DFT results

Crystal & Case & Functional & Remark & Transition-state Bader charge of the reacting Ti atom [e] & Transition-state Bader charge of the reacting Mo atom [e] & Transition-state Bader charge of the reacting Cl atom [e] \\
\hline
clean (100) surface of TiN & reaction MoCl5 → MoCl4* + Cl* at a full inhibitor layer of 2,2,6,6-tetramethyl-3,5-heptanedione (enol) (bound by Hthd → C11H19O2* + ½ H2; 1.7 per nm²), less one molecule per cell,, lateral cell area: 1.78 nm² & r2SCAN+rVV10 & its electronic state is in doubt & 1.78 & 1.35 & -0.69 \\